DFT results

Compound  Symmetry  Method  Calculated VBM–CBM gap [eV]
orthorhombic C12H8N4O  Fdd2  r2SCAN+rVV10  3.59
orthorhombic LaSb3Y2  Immm  HSE  0.00